Relaxed structures from a DFT study of the Sb vacancy at the Al core of the 30° Shockley partial in AlSb (F-43m)

They can include metastable forms and reference structures, such as a clean host or a free molecule. Learned potentials proposed many of the starting structures, and made any amorphous part.

The defect in the perfect supercell (Al288Sb287, charge +1), relaxed in r2SCAN:
575
Lattice="22.7057 -21.4071 0 22.7057 21.4071 0 0 0 17.4789" pbc="T T T"
Al 25.224 -17.846 0.001
Sb 25.226 -15.168 0.004
Al 20.188 -14.27 -0.001
Al 27.748 -14.281 0.01
Sb 20.192 -11.593 0.002
Sb 27.747 -11.602 0.01
Al 15.142 -10.702 0
Al 22.715 -10.701 0.004
Sb 30.23 -8.054 0.01
Sb 15.144 -8.026 0.002
Sb 22.729 -8.025 0.004
Al 10.09 -7.139 -0.001
Al 17.669 -7.136 0.004
Al 25.253 -7.13 0.002
Sb 10.09 -4.463 0
Sb 17.665 -4.46 0.004
Sb 25.235 -4.457 0.008
Al 12.614 -3.574 0.002
Al 20.187 -3.567 0.005
Al 27.752 -3.561 0.007
Sb 12.614 -0.897 0.003
Sb 20.185 -0.891 0.003
Sb 27.755 -0.888 0.005
Al 7.564 -0.011 0.001
Al 15.137 -0.007 0.003
Al 22.708 0.001 0.004
Al 30.276 0.004 -0.001
Sb 7.563 2.667 0.004
Sb 15.138 2.671 0.002
Sb 22.707 2.677 -0.001
Sb 30.277 2.678 -0.001
Al 10.088 3.546 0.005
Al 17.66 3.566 -0.001
Al 25.23 3.569 -0.001
Sb 10.085 6.228 0.013
Al 12.609 7.096 0.003
Sb 12.632 9.805 0.047
Al 30.27 -10.735 0.055
Al 32.588 -6.973 0.377
Al 36.598 -7.125 2.107
Sb 16.376 9.834 2.148
Sb 18.826 13.389 2.103
Al 21.378 14.268 2.142
Al 21.444 -17.841 2.183
Sb 21.445 -15.164 2.185
Sb 29.003 -15.177 2.194
Al 16.403 -14.269 2.182
Al 23.967 -14.274 2.19
Sb 16.405 -11.593 2.184
Sb 23.97 -11.597 2.191
Sb 31.517 -11.625 2.226
Al 11.354 -10.703 2.183
Al 18.929 -10.702 2.187
Al 26.49 -10.708 2.201
Al 34.019 -10.732 2.214
Sb 34.083 -8.051 2.243
Sb 11.355 -8.027 2.185
Sb 18.936 -8.026 2.188
Sb 26.49 -8.031 2.201
Al 13.881 -7.138 2.188
Al 21.46 -7.134 2.191
Al 29.001 -7.125 2.239
Sb 6.301 -4.463 2.181
Sb 13.878 -4.462 2.188
Sb 21.451 -4.459 2.191
Sb 29.011 -4.455 2.198
Sb 36.575 -4.454 2.175
Al 8.826 -3.575 2.184
Al 16.402 -3.571 2.19
Al 23.972 -3.566 2.195
Al 31.523 -3.551 2.221
Al 39.1 -3.562 2.17
Sb 1.251 -0.899 2.179
Sb 8.826 -0.898 2.186
Sb 16.401 -0.894 2.188
Sb 23.971 -0.891 2.19
Sb 31.539 -0.88 2.189
Sb 39.1 -0.888 2.175
Al 3.775 -0.01 2.182
Al 11.351 -0.011 2.187
Al 18.924 -0.002 2.188
Al 26.492 0.002 2.191
Al 34.065 0.007 2.179
Al 41.625 0.001 2.177
Sb 3.777 2.667 2.186
Sb 11.351 2.667 2.19
Sb 18.922 2.675 2.184
Sb 26.492 2.677 2.186
Sb 34.061 2.681 2.179
Sb 41.627 2.676 2.18
Al 6.3 3.553 2.189
Al 13.873 3.558 2.185
Al 21.445 3.568 2.184
Al 29.014 3.569 2.184
Al 36.585 3.572 2.179
Sb 13.876 6.24 2.192
Sb 21.442 6.244 2.178
Sb 29.014 6.244 2.182
Sb 36.585 6.247 2.181
Al 8.82 7.104 2.203
Al 23.966 7.135 2.179
Al 31.536 7.139 2.181
Al 16.393 7.151 2.165
Sb 23.961 9.811 2.174
Sb 31.535 9.814 2.181
Al 18.904 10.716 2.161
Al 26.485 10.701 2.177
Sb 26.479 13.377 2.174
Al 29.004 14.268 2.179
Sb 21.423 16.943 2.168
Al 23.952 17.831 2.174
Sb 20.169 9.819 4.346
Al 15.137 10.712 4.348
Sb 15.123 13.386 4.313
Sb 22.666 13.382 4.33
Al 17.648 14.274 4.336
Al 25.2 14.268 4.349
Sb 22.703 -18.733 4.368
Al 25.226 -17.844 4.372
Sb 17.664 -15.161 4.368
Sb 25.226 -15.168 4.375
Al 20.186 -14.27 4.371
Al 27.747 -14.28 4.381
Sb 12.619 -11.593 4.367
Sb 20.189 -11.594 4.373
Sb 27.745 -11.602 4.386
Al 15.143 -10.702 4.37
Al 22.711 -10.703 4.379
Al 30.26 -10.709 4.407
Sb 15.149 -8.026 4.373
Sb 22.718 -8.027 4.381
Sb 30.273 -8.033 4.407
Al 10.088 -7.138 4.368
Al 17.676 -7.136 4.378
Al 25.237 -7.132 4.396
Al 32.782 -7.124 4.434
Sb 10.089 -4.462 4.369
Sb 17.667 -4.46 4.375
Sb 25.234 -4.459 4.382
Sb 32.803 -4.454 4.386
Sb 40.359 -4.458 4.353
Al 5.036 -3.574 4.364
Al 12.613 -3.573 4.372
Al 20.19 -3.569 4.378
Al 27.752 -3.564 4.392
Al 35.326 -3.556 4.365
Sb 5.039 -0.898 4.367
Sb 12.614 -0.896 4.372
Sb 20.187 -0.892 4.374
Sb 27.755 -0.891 4.378
Sb 35.322 -0.884 4.363
Sb 42.885 -0.891 4.362
Al 7.563 -0.01 4.37
Al 15.136 -0.003 4.371
Al 22.71 -0.001 4.377
Al 30.275 0.003 4.381
Al 37.846 0.007 4.362
Sb 7.564 2.668 4.373
Sb 15.136 2.675 4.371
Sb 22.707 2.675 4.37
Sb 30.278 2.677 4.37
Sb 37.845 2.681 4.364
Al 10.088 3.553 4.376
Al 17.657 3.573 4.363
Al 25.23 3.567 4.372
Al 32.8 3.572 4.366
Al 40.368 3.571 4.366
Sb 10.09 6.231 4.383
Sb 25.227 6.243 4.366
Sb 32.8 6.247 4.365
Sb 17.652 6.253 4.352
Al 12.608 7.129 4.375
Al 20.177 7.142 4.357
Al 27.751 7.134 4.367
Al 35.324 7.139 4.366
Sb 12.615 9.809 4.376
Sb 27.747 9.81 4.364
Al 22.694 10.707 4.353
Al 30.271 10.704 4.365
Sb 30.267 13.38 4.365
Sb 25.216 16.944 4.359
Al 20.177 17.841 4.358
Al 22.702 21.405 4.365
Al 36.584 -7.124 6.51
Sb 36.584 -4.452 6.543
Al 39.108 -3.56 6.54
Sb 1.258 -0.893 6.55
Sb 39.106 -0.886 6.546
Al 41.629 0.005 6.548
Sb 18.919 2.681 6.55
Al 36.585 3.575 6.55
Sb 21.438 6.249 6.544
Al 16.397 7.137 6.543
Al 23.962 7.139 6.547
Al 31.536 7.139 6.549
Sb 16.395 9.813 6.532
Sb 23.956 9.816 6.541
Sb 31.535 9.814 6.549
Al 18.919 10.708 6.536
Al 26.481 10.704 6.545
Sb 18.916 13.382 6.52
Sb 26.465 13.38 6.54
Al 21.438 14.273 6.532
Al 28.995 14.269 6.547
Sb 21.438 16.948 6.542
Al 23.962 17.838 6.546
Al 21.446 -17.838 6.553
Sb 21.447 -15.162 6.556
Sb 29.011 -15.169 6.562
Al 16.404 -14.267 6.554
Al 23.969 -14.272 6.56
Sb 16.407 -11.591 6.556
Sb 23.971 -11.595 6.565
Sb 31.539 -11.602 6.574
Al 11.354 -10.703 6.552
Al 18.931 -10.7 6.56
Al 26.491 -10.704 6.573
Sb 11.354 -8.027 6.553
Sb 18.944 -8.025 6.566
Sb 26.504 -8.029 6.58
Sb 34.068 -8.028 6.601
Al 13.879 -7.138 6.555
Al 21.473 -7.135 6.578
Al 29.02 -7.131 6.602
Sb 6.298 -4.463 6.55
Sb 13.878 -4.461 6.556
Sb 21.455 -4.46 6.565
Sb 29.021 -4.459 6.573
Al 8.824 -3.574 6.553
Al 16.401 -3.569 6.558
Al 23.978 -3.57 6.573
Al 31.539 -3.563 6.576
Sb 8.825 -0.897 6.555
Sb 16.4 -0.892 6.556
Sb 23.974 -0.894 6.563
Sb 31.542 -0.89 6.563
Al 3.781 -0.004 6.553
Al 11.349 -0.009 6.557
Al 18.922 0.003 6.556
Al 26.496 -0.003 6.568
Al 34.063 0.008 6.55
Sb 3.782 2.672 6.556
Sb 11.351 2.668 6.559
Sb 26.493 2.673 6.557
Sb 34.062 2.682 6.55
Sb 41.629 2.68 6.551
Al 6.304 3.56 6.558
Al 13.872 3.563 6.555
Al 21.442 3.572 6.551
Al 29.017 3.562 6.559
Sb 13.875 6.242 6.555
Sb 29.014 6.24 6.552
Sb 36.586 6.249 6.551
Al 8.825 7.128 6.564
Al 11.35 10.704 6.561
Sb 22.707 -18.73 8.738
Al 25.229 -17.84 8.74
Sb 17.667 -15.157 8.739
Sb 25.232 -15.163 8.744
Al 20.191 -14.266 8.742
Al 27.752 -14.272 8.746
Sb 12.617 -11.592 8.737
Sb 20.195 -11.59 8.746
Al 15.142 -10.701 8.74
Sb 15.144 -8.026 8.741
Al 10.086 -7.139 8.736
Al 17.669 -7.135 8.745
Sb 10.088 -4.463 8.738
Sb 17.665 -4.459 8.743
Sb 40.366 -4.453 8.724
Al 5.038 -3.572 8.736
Al 12.613 -3.573 8.741
Al 20.187 -3.566 8.746
Al 35.335 -3.557 8.735
Sb 5.041 -0.895 8.739
Sb 12.613 -0.896 8.741
Sb 20.184 -0.889 8.741
Sb 35.326 -0.883 8.731
Sb 42.89 -0.888 8.732
Al 0.001 0.002 8.735
Al 7.564 -0.007 8.74
Al 15.136 -0.004 8.741
Al 22.707 0.003 8.744
Al 37.848 0.01 8.731
Sb 7.566 2.671 8.742
Sb 15.137 2.674 8.739
Sb 22.705 2.679 8.737
Sb 30.281 2.666 8.745
Sb 37.848 2.684 8.734
Al 10.088 3.56 8.743
Al 17.659 3.569 8.737
Al 25.228 3.57 8.738
Al 32.798 3.577 8.733
Al 40.371 3.575 8.736
Sb 10.092 6.238 8.745
Sb 17.656 6.247 8.73
Sb 25.225 6.246 8.732
Sb 32.798 6.251 8.733
Al 12.611 7.134 8.738
Al 20.18 7.139 8.731
Al 27.75 7.137 8.734
Al 35.323 7.14 8.736
Sb 12.621 9.812 8.738
Sb 20.175 9.816 8.725
Sb 27.746 9.813 8.731
Al 15.142 10.711 8.716
Al 22.699 10.706 8.728
Al 30.27 10.704 8.733
Sb 15.155 13.383 8.676
Sb 22.683 13.382 8.73
Sb 30.264 13.38 8.732
Al 17.669 14.28 8.709
Al 25.211 14.27 8.733
Sb 25.22 16.946 8.733
Al 20.182 17.844 8.727
Sb 27.759 -11.596 8.753
Al 22.719 -10.698 8.753
Al 30.279 -10.703 8.756
Sb 22.753 -8.022 8.766
Sb 30.301 -8.029 8.782
Al 25.289 -7.135 8.792
Al 32.811 -7.125 8.804
Sb 25.247 -4.461 8.759
Sb 32.815 -4.456 8.753
Al 27.77 -3.575 8.768
Sb 27.763 -0.899 8.754
Al 30.286 -0.013 8.759
Al 21.45 -17.834 10.923
Sb 21.454 -15.157 10.927
Sb 29.015 -15.166 10.929
Al 16.404 -14.266 10.923
Al 23.977 -14.264 10.929
Sb 16.406 -11.591 10.925
Sb 23.988 -11.586 10.935
Sb 31.545 -11.598 10.935
Al 11.353 -10.702 10.921
Al 18.929 -10.7 10.928
Al 26.511 -10.691 10.941
Al 34.049 -10.675 10.898
Sb 11.352 -8.027 10.921
Sb 18.936 -8.024 10.93
Al 13.877 -7.137 10.925
Al 21.46 -7.133 10.935
Al 36.612 -7.139 10.855
Sb 6.301 -4.463 10.921
Sb 13.877 -4.461 10.926
Sb 21.452 -4.457 10.931
Sb 36.583 -4.456 10.916
Al 8.826 -3.574 10.923
Al 16.4 -3.57 10.927
Al 23.974 -3.564 10.935
Al 39.1 -3.558 10.904
Sb 1.256 -0.894 10.921
Sb 8.827 -0.897 10.925
Sb 16.399 -0.893 10.926
Sb 23.971 -0.889 10.929
Sb 31.556 -0.916 10.944
Sb 39.108 -0.883 10.913
Al 3.78 -0.003 10.924
Al 11.35 -0.009 10.926
Al 18.922 0 10.926
Al 26.493 0.003 10.93
Al 34.061 0.02 10.91
Al 41.631 0.006 10.916
Sb 3.783 2.674 10.926
Sb 11.351 2.669 10.926
Sb 18.921 2.677 10.922
Sb 26.492 2.678 10.923
Sb 34.06 2.691 10.916
Sb 41.633 2.682 10.92
Al 6.305 3.563 10.927
Al 13.874 3.557 10.925
Al 21.444 3.569 10.922
Al 29.015 3.57 10.922
Al 36.586 3.576 10.918
Sb 13.88 6.237 10.916
Sb 21.441 6.245 10.916
Sb 29.013 6.245 10.919
Sb 36.586 6.251 10.921
Al 8.829 7.131 10.925
Al 16.401 7.138 10.917
Al 23.965 7.137 10.918
Al 31.536 7.14 10.919
Sb 16.394 9.816 10.906
Sb 23.96 9.813 10.914
Sb 31.534 9.815 10.918
Al 18.918 10.709 10.911
Al 26.485 10.703 10.917
Sb 18.881 13.384 10.92
Sb 26.477 13.379 10.917
Al 21.415 14.271 10.919
Al 29.003 14.269 10.919
Sb 21.433 16.947 10.915
Al 23.959 17.837 10.919
Sb 26.6 -8.017 10.981
Sb 34.098 -8.007 10.999
Al 29.165 -7.141 11.04
Sb 29.045 -4.47 10.955
Al 31.57 -3.602 10.958
Al 22.702 -21.406 13.105
Sb 22.709 -18.728 13.108
Al 25.232 -17.834 13.11
Sb 17.668 -15.156 13.108
Sb 25.242 -15.154 13.113
Al 20.191 -14.266 13.11
Al 27.766 -14.257 13.111
Sb 12.617 -11.591 13.106
Sb 20.194 -11.59 13.113
Sb 27.788 -11.573 13.121
Al 15.141 -10.701 13.109
Al 22.717 -10.698 13.116
Al 30.304 -10.643 13.101
Sb 15.143 -8.026 13.11
Sb 22.73 -8.023 13.117
Al 10.089 -7.139 13.107
Al 17.668 -7.135 13.113
Al 25.256 -7.133 13.119
Sb 10.089 -4.463 13.108
Sb 17.664 -4.459 13.113
Sb 25.24 -4.458 13.119
Sb 32.862 -4.507 13.145
Sb 40.349 -4.457 13.091
Al 5.039 -3.573 13.106
Al 12.613 -3.574 13.111
Al 20.186 -3.566 13.114
Al 27.759 -3.562 13.118
Al 35.328 -3.503 13.091
Sb 5.041 -0.896 13.108
Sb 12.614 -0.897 13.111
Sb 20.184 -0.89 13.111
Sb 27.758 -0.888 13.115
Sb 42.883 -0.892 13.102
Sb 35.33 -0.845 13.091
Al 7.565 -0.009 13.11
Al 15.137 -0.006 13.112
Al 22.707 0.002 13.112
Al 30.28 0.004 13.109
Al 37.855 0.019 13.097
Sb 7.565 2.669 13.111
Sb 15.138 2.672 13.11
Sb 22.706 2.678 13.107
Sb 30.278 2.679 13.107
Sb 37.851 2.691 13.103
Al 10.089 3.551 13.112
Al 17.66 3.566 13.107
Al 25.229 3.569 13.108
Al 32.799 3.576 13.103
Al 40.373 3.577 13.105
Sb 10.088 6.234 13.11
Sb 17.659 6.244 13.101
Sb 25.227 6.245 13.103
Sb 32.799 6.25 13.104
Al 12.615 7.097 13.107
Al 20.183 7.137 13.102
Al 27.751 7.136 13.104
Al 35.323 7.141 13.105
Sb 12.647 9.801 13.051
Sb 20.175 9.812 13.096
Sb 27.748 9.812 13.102
Al 15.165 10.733 13.094
Al 22.7 10.704 13.1
Al 30.272 10.704 13.104
Sb 15.052 13.4 13.098
Sb 22.683 13.379 13.1
Sb 30.269 13.379 13.104
Al 17.603 14.28 13.108
Al 25.212 14.269 13.102
Sb 25.219 16.944 13.103
Al 20.172 17.84 13.099
Sb 30.595 -7.981 13.228
Al 33.319 -7.168 13.47
Al 36.016 -7.168 15.013
Al 21.441 -17.845 15.292
Sb 21.448 -15.166 15.294
Sb 29.006 -15.17 15.3
Al 16.404 -14.266 15.292
Al 23.971 -14.271 15.296
Sb 16.405 -11.591 15.294
Sb 23.98 -11.593 15.3
Sb 31.487 -11.605 15.307
Al 11.354 -10.703 15.291
Al 18.929 -10.7 15.296
Al 26.502 -10.697 15.296
Sb 11.354 -8.027 15.292
Sb 18.934 -8.025 15.298
Sb 26.535 -8.023 15.297
Al 13.879 -7.138 15.295
Al 21.459 -7.133 15.3
Al 29.063 -7.126 15.256
Sb 6.301 -4.463 15.291
Sb 13.877 -4.462 15.296
Sb 21.451 -4.458 15.3
Sb 29.021 -4.455 15.305
Sb 36.521 -4.507 15.25
Al 8.826 -3.575 15.293
Al 16.401 -3.57 15.298
Al 23.972 -3.564 15.3
Al 31.534 -3.555 15.258
Al 39.063 -3.603 15.271
Sb 1.255 -0.895 15.29
Sb 8.827 -0.898 15.295
Sb 16.4 -0.894 15.297
Sb 23.97 -0.889 15.298
Sb 31.544 -0.884 15.294
Sb 39.081 -0.917 15.282
Al 3.779 -0.005 15.292
Al 11.351 -0.012 15.296
Al 18.922 -0.001 15.296
Al 26.491 0.003 15.297
Al 34.065 0.017 15.282
Al 41.609 -0.015 15.286
Sb 3.781 2.673 15.295
Sb 11.351 2.667 15.297
Sb 18.922 2.676 15.293
Sb 26.492 2.678 15.293
Sb 34.061 2.689 15.29
Sb 41.622 2.666 15.289
Al 6.305 3.555 15.297
Al 13.875 3.553 15.296
Al 21.445 3.568 15.293
Al 29.015 3.569 15.292
Al 36.586 3.576 15.288
Sb 13.879 6.236 15.295
Sb 21.443 6.244 15.287
Sb 29.014 6.245 15.289
Sb 36.585 6.251 15.29
Al 8.829 7.094 15.302
Al 16.402 7.134 15.286
Al 23.967 7.136 15.288
Al 31.536 7.139 15.289
Sb 16.391 9.811 15.28
Sb 23.962 9.811 15.284
Sb 31.535 9.814 15.289
Al 11.359 10.274 15.284
Al 18.915 10.705 15.279
Al 26.486 10.702 15.287
Sb 18.878 13.38 15.275
Sb 26.478 13.378 15.286
Al 21.413 14.271 15.283
Al 29.005 14.268 15.289
Sb 21.43 16.945 15.283
Al 23.957 17.835 15.287
Sb 14.881 13.426 17.247
Al 15.136 10.764 17.437
Al 17.494 14.264 17.387
Sb 22.701 -18.738 17.477
Sb 17.665 -15.161 17.476
Sb 12.617 -11.592 17.477
Sb 40.329 -4.471 17.455
Sb 32.806 -4.392 17.471
Al 5.038 -3.574 17.475
Al 35.358 -3.554 17.457
Sb 5.039 -0.898 17.477
Sb 35.319 -0.883 17.467
Sb 42.874 -0.902 17.469
Al 37.844 0.005 17.468
Sb 37.845 2.679 17.472
Al 32.799 3.576 17.475
Al 40.368 3.57 17.473
Sb 17.659 6.244 17.471
Sb 25.228 6.244 17.474
Sb 32.799 6.25 17.475
Al 20.183 7.137 17.471
Al 27.752 7.135 17.475
Al 35.323 7.14 17.476
Sb 20.173 9.813 17.465
Sb 27.749 9.811 17.472
Al 22.698 10.702 17.467
Al 30.273 10.703 17.474
Sb 22.682 13.378 17.462
Sb 30.27 13.379 17.474
Al 25.212 14.268 17.469
Sb 25.218 16.943 17.471
Al 20.157 17.827 17.463
Al 22.694 21.399 17.473
